* VZn2Al (P4/mmm): r2SCAN B_0 104 GPa
* hafnium zirconium oxide (Hf3ZrO8) (#2): r2SCAN electronic contribution to the dielectric constant from r2SCAN 4.62
* TlSe-type InGaTe2, non-spin-polarized: r2SCAN enthalpy of formation -0.3 eV per atom
* PmAgBi2 intermetallic (#129): r2SCAN+rVV10 shear elastic modulus 29 GPa, tensile modulus 77 GPa
* LiCdBO3 (#2): HSE06+D3 calculated bandgap energy 4.4 eV
* barium holmium telluride (BaHo2Te4) (#62), (100) face: r2SCAN+rVV10 surface energy per unit area 0.6 J m-2
* Bi3InS6 (R3m), (0001) surface: r2SCAN+rVV10 surface energy per unit area 0.1 J m-2
* Cu2SiTe3 (Cc): r2SCAN+rVV10 enthalpy of formation -0.1 eV per atom